First-principles data

Mo3Rh4 (Immm) was studied in r2SCAN, where its real dielectric function ε_1(633 nm) equals -8.8 and its ε_2 at 633 nm equals 42. Within r2SCAN+rVV10, C13H12ClCuN9S (Cmc2_1, orthorhombic) is found to have a mean atomic volume of 10.1 Å3/atom. Within r2SCAN, Y2PtAu (Amm2, orthorhombic) is found to have an Y 4d projected DOS at the Fermi level (states/eV per Y atom) of 0.74, a Pt 5d projected DOS at the Fermi level (states/eV per Pt atom) of 0.093 and an Au 5d projected DOS at the Fermi level (states/eV per Au atom) of 0.043. Within r2SCAN, La2RhSn4 (Amm2, orthorhombic) is found to have an unscreened free-carrier plasma energy ħω_p of 3.39 eV, a smallest eigenvalue of the unscreened plasma frequency tensor of 2.19 eV, a lowest plasmon frequency of 12.80 eV, an α_s (opaque sample) of 48 %, a T_lum (film thickness 10 nm) of 29 % and a width of the hyperbolic region of 0.00 eV. Ti2RuPt (P4/mmm, tetragonal) was studied in r2SCAN, where its Im ε_inter at ħω = 0.5 eV equals 54, its Im ε_inter at ħω = 0.75 eV equals 34, its Im ε_inter at ħω = 1 eV equals 27, its Im ε_inter at ħω = 1.25 eV equals 21, its Im ε_inter at ħω = 1.5 eV equals 20 and its Im ε_inter at ħω = 2 eV equals 21. InZrSe2 (P-3m1, trigonal) was studied in r2SCAN+rVV10, where its N(E_F) equals 0.37 per eV per atom. TaMo3BeB3 (Amm2, orthorhombic) was studied in r2SCAN, where its worst-axis ρ_0λ equals 12.7 ×10⁻¹⁶ Ω m². Within r2SCAN, Sc2AlSi2 (Immm, orthorhombic) (remark: metallic, and in good metals electrons carry most of the heat) is found to have a Wiedemann–Franz electronic thermal conductivity at 300 K of 38 W m⁻¹ K⁻¹, a bulk-to-shear modulus ratio of 1.49, a speed of longitudinal sound waves of 7.83 km s⁻¹, a transverse elastic wave velocity v_t of 4.66 km s⁻¹, an average sound velocity of 5.16 km s⁻¹, a Debye temperature of 592 K and a lower limit of lattice thermal conductivity of 1.4 W m⁻¹ K⁻¹. ordered Sc3AsSe1.5S0.5 (C2/m, monoclinic) was studied in r2SCAN (remark: metallic, and in good metals electrons carry most of the heat), where its bulk-to-shear modulus ratio equals 1.57, its speed of longitudinal sound waves equals 5.92 km s⁻¹, its transverse elastic wave velocity v_t equals 3.47 km s⁻¹, its average sound velocity equals 3.85 km s⁻¹, its Debye temperature equals 422 K and its lower limit of lattice thermal conductivity equals 0.97 W m⁻¹ K⁻¹. Within r2SCAN, BiMgS2Cl (C2/m, monoclinic) is found to have a size of the Cl NMR quadrupolar coupling C_Q of 9.77 MHz and a highest Cl NQR frequency of 5.20 MHz. Within r2SCAN, FeCo2Ga4 (I4/mmm, tetragonal) is found to have a N(E_F) of 0.30 per eV per atom. Ag3ZnAl4 (Pmn21) was studied in r2SCAN, where its mean atomic volume equals 16.2 Å3/atom. Y3GaTe6 (Cmc2_1, orthorhombic) was studied in r2SCAN+rVV10, where its computed electronic band gap equals 0.97 eV. Li6Sb2S7 (C2/m, monoclinic) was studied in r2SCAN, where its real dielectric function ε_1(633 nm) equals 6.2 and its ε_2 at 633 nm equals 2.7. Within r2SCAN, Sc8Cu2In (C2/m, monoclinic) is found to have an elastic modulus c11 of 104 GPa, an elastic modulus c12 of 46.7 GPa, an elastic modulus c13 of 50.9 GPa, an elastic modulus c22 of 101 GPa, an elastic modulus c23 of 46.0 GPa and an elastic modulus c33 of 124 GPa. Within r2SCAN, TaVRhIr (I-4m2, tetragonal) is found to have a largest spin magnetic moment in an atom-centered sphere of 1.47 μ_B.